First-principles data

Within r²SCAN+rVV10, an N atom (bonded to 2 C and Zr, and to Zr of the surface; one of 2 alike) of intact adsorbed Zr(NEtMe)4 on hydroxylated monoclinic ZrO$_2$ (-111) facet with 4.5 μ-OH groups per nm² (θ = 0.75 nm⁻²) (remark: a bond of the surface opens) is found to have a N-C bond length (min) of 1.48 Å, a longest N–C bond length of 1.50 Å, a nitrogen–zirconium bond length of 2.44 Å, a d(N–Zr_surf) of 2.44 Å and a z − z(top heavy atom of the adsorbate-free surface) of 1.3 Å.

An N atom (bonded to 2 C and Hf, and to Al of the surface; one of 2 alike) of intact adsorbed Hf(NMe2)4 on AlN(0001), with three F for every four top Al atoms (coverage 1.00 per nm²) was studied in r²SCAN+rVV10 (remark: the slab has an unscreened polarization field; partly dissociated, with a bond stretched by over 18%; a bond of the surface opens), where its N-C bond length (min) equals 1.49 Å, its longest N–C bond length equals 1.50 Å, its nitrogen–hafnium bond length equals 2.40 Å, its d(N–Al_surf) equals 2.00 Å and its z − z(top heavy atom of the adsorbate-free surface) equals 0.4 Å.

Within r²SCAN+rVV10, an N atom (bonded to 2 C and Hf, and to Ti of the surface; one of 2 alike) of intact adsorbed Hf(NEtMe)4 on clean C54 TiSi$_2$(001) surface (θ = 0.64 nm⁻²) (remark: the thin slab distorts; the surface is metastable, as it has a lower form) is found to have a N-C bond length (min) of 1.48 Å, a longest N–C bond length of 1.49 Å, a nitrogen–hafnium bond length of 2.35 Å, a d(N–Ti_surf) of 2.13 Å and a z − z(top heavy atom of the adsorbate-free surface) of 2.3 Å.

Within r²SCAN+rVV10, an N atom (in C8H25N4Sn; bonded to 2 C and Sn; one of 2 alike) of reacted Sn(NMe2)4 (turned into C8H25N4Sn (with H from the slab, on Hf and N)) on HfO$_2$(001) (monoclinic, aminated, 3.8 bridging NH$_2$ + 3.8 bridging OH per nm²) (θ = 0.95 nm⁻²) (remark: the surface is metastable, as it has a lower form; other products may be lower) is found to have a N-C bond length (min) of 1.44 Å, a longest N–C bond length of 1.45 Å, a nitrogen–tin bond length of 2.08 Å and a z − z(top heavy atom of the adsorbate-free surface) of 3.6 Å.